Simulation summary

compound & symmetry & functional & calculated smallest vertical gap relative to the band gap Eg, both from DD-RSH-CAM [eV] \\
\hline
laffittite (AgHgAsS3) & - & DD-RSH-CAM with spin-orbit coupling & 0.19 \\
Ba2CdP2 & Cmc21 & DD-RSH-CAM with spin-orbit coupling & 0.00 \\
CsBiS2 & R-3m & DD-RSH-CAM with spin-orbit coupling & 0.41 \\
BaAg2SnSe4 & I222 & DD-RSH-CAM with spin-orbit coupling & 0.28 \\
InTeCl & P21/c & DD-RSH-CAM with spin-orbit coupling & 0.00 \\
elpasolite Rb2NaAlF6 & Fm-3m & DD-RSH-CAM with spin-orbit coupling & 0.00 \\
ilmenite-type MgSnO3 & R-3 & DD-RSH-CAM with spin-orbit coupling & 0.22 \\
Cs2CaH4 & I4/mmm & DD-RSH-CAM with spin-orbit coupling & 0.03 \\
LiCaH3 & Pm-3m & DD-RSH-CAM & 1.59 \\
beta-NaFeO2-type MgSnN2 & - & DD-RSH-CAM with spin-orbit coupling & 0.00 \\
Rb2CaCdBr6 & Fm-3m & DD-RSH-CAM with spin-orbit coupling & 0.00 \\
B2 CsBr & - & DD-RSH-CAM with spin-orbit coupling & 0.00 \\
Tl3BiS3 & R3m & DD-RSH-CAM with spin-orbit coupling & 0.00 \\
Cs2AgBiF6 & Fm-3m & DD-RSH-CAM with spin-orbit coupling & 0.55 \\
Pb2BrCl3 & Pmn21 & DD-RSH-CAM with spin-orbit coupling & 0.02 \\
K2BaSrAs2 & Pmc21 & DD-RSH-CAM with spin-orbit coupling & 0.08 \\
Lu4Hf3O12 & P-1 & DD-RSH-CAM with spin-orbit coupling & 0.00 \\
K6BiH2I & Fm-3m & DD-RSH-CAM with spin-orbit coupling & 0.00 \\
tetragonal BiOBr & P4/nmm & DD-RSH-CAM with spin-orbit coupling & 0.21 \\
Tl2SeCl6 & Fm-3m & DD-RSH-CAM with spin-orbit coupling & 0.24 \\
quartz-type BPO4 & P3121 & DD-RSH-CAM & 0.16 \\
InGaSe3 & R3m & DD-RSH-CAM with spin-orbit coupling & 0.03 \\
ZnGa2GeAs4 & I-4 & DD-RSH-CAM with spin-orbit coupling & 0.02 \\
MgH(BH4) & Pbcm & DD-RSH-CAM & 0.08 \\